DFT results

r2SCAN meta-GGA predicts that Ni3AgCuGa3 (space group No. 25) (-0.75% equibiaxial strain in (100)) has a calculated VBM–CBM gap of 0.0 eV. DFT-LDA gives Cd3STe2 (space group No. 156) a calculated VBM–CBM gap of 0.0 eV. DFT (PBEsol) predicts that VO2 (space group No. 225) (same cell size and shape as WO2) has a magnetization M of 0.3 μB per atom. r2SCAN meta-GGA gives B2Al3As4Sb (space group No. 44) a formation energy of -0.1 eV/atom. r2SCAN meta-GGA predicts that ordered Mg0.25Cd0.75HfN2 (space group No. 5) has a formation energy of -1.1 eV/atom. r2SCAN meta-GGA predicts that Hf2FePtSb2 (space group I-42d) has a reciprocal of the direction-averaged inverse hole effective mass of 1.196 m0. PET-OMat-S (machine-learned potential) predicts that Cr2MoCu12 (space group No. 87) has a polycrystalline shear modulus in the Voigt-Reuss-Hill approximation of 46.95 GPa, a Hill-averaged Young's modulus of 126.0 GPa, an elastic stiffness coefficient c11 of 176.7 GPa, an elastic stiffness coefficient c12 of 96.14 GPa, an elastic stiffness coefficient c13 of 124.0 GPa and an elastic stiffness coefficient c33 of 155.7 GPa. DFT (PBEsol) gives Co5CuAl4 (space group No. 123) an elastic stiffness coefficient c13 of 145.2 GPa, an elastic stiffness coefficient c33 of 299.0 GPa, an elastic stiffness coefficient c44 of 154.0 GPa, a maximum atom-resolved spin moment of 0.397 μ_B and a VRH Poisson's ratio of 0.251.